{"formula": "NaSi", "sg": "C2/c, No. 15", "xc": "HSE06@PBE", "calculated minimum vertical band gap [eV]": 1.802}
{"formula": "W5Co", "sg": "Cmmm, No. 65", "xc": "EAM (force field)", "atomic volume [Å³/atom]": 15.4}